First-principles data

single Co adatom on a pseudomorphic Ni bilayer on Co(0001) | RPBE (remark: the added element's arrangement is assumed) | shortest distance to an Ni atom at the most stable adsorption site: 2.27 Å | had at the global-minimum site (zero at the clean surface's outermost atom): 1.72 Å | Bader charge at the preferred adsorption site: 0.19 e | magnitude of the Hirshfeld atomic spin population N↑ − N↓ of the adatom at the minimum-energy site: 2.22 μB | hcp versus fcc hollow energy difference, hcp minus fcc: -0.037 eV